Task: estimate the PBEsol ΔSCF on r2SCAN+rVV10 geometries result for a surface Mo atom (bonded to 2 O, H and 10 Mo, and to C of the adsorbate; 1.1 Å below the adsorbate-free surface's top heavy atom) beside intact adsorbed MgCp2 on Mo(110) surface with a 1/2 ML (2×1) oxygen overlayer in threefold sites (coverage 0.89 × 10¹⁴ cm⁻²) (remark: its lab check passed, but had no case like this; partly dissociated, with a bond stretched by over 18%).
Answer: core-level Mo 3d5/2 binding energy (from the Fermi level, calibrated to one measured line) 228.33 eV and core-level Mo 3d5/2 binding-energy shift (relative to the substrate's own line) 0.43 eV

Q: What does LAK ΔSCF on r2SCAN geometries give for a Mo atom (bonded to 1 O at 2.12 Å, 8 Mo at 2.61 to 3.17 Å and 2 Al at 2.66 to 3.06 Å; in the electrode's outer plane) in a stack of amorphous Al₂O₃ sandwiched between two Mo(110) electrodes (remark: atoms' shifts narrowly missed their lab check; one small model of the interface; the stack has a lower, rebuilt form)?
A: The core-level Mo 3d5/2 binding energy (from the Fermi level, calibrated to one measured line) is 228.09 eV and the core-level Mo 3d binding-energy shift (relative to the mean line inside the electrode) is -0.03 eV.

Task: estimate the LAK ΔSCF on r2SCAN geometries result for a Mo atom (bonded to 1 O at 2.00 Å and 10 Mo at 2.57 to 3.18 Å; in the electrode's outer plane) in a stack of Mo(110)/m-HfO₂(010)/Mo(110) MIM structure with 5.6 added oxygen atoms per nm² (remark: atoms' shifts narrowly missed their lab check; one small model of the interface).
Answer: core-level Mo 3d5/2 binding energy (from the Fermi level, calibrated to one measured line) 228.00 eV and core-level Mo 3d binding-energy shift (relative to the mean line inside the electrode) -0.19 eV

Q: What does RPBE ΔSCF on r2SCAN+rVV10 geometries give for a Mo atom (in Cl3MoO; bonded to O and 3 Cl, and to Si of the surface) of reacted MoOCl4 (split into Cl3MoO (on Ni and Si) and Cl (on Si)) on pristine (010) facet of Pnma NiSi (smallest lattice constant b) (coverage 0.89 × 10¹⁴ cm⁻²) (remark: its lab check passed, but had no case like this; the thin slab distorts; the surface is metastable, as it has a lower form; its calibration, in a metal, may not carry over; other products may be lower; less sure for a transition metal in a compound)?
A: The core-level Mo 3d5/2 binding energy (from the Fermi level, calibrated to one measured line) is 228.48 eV.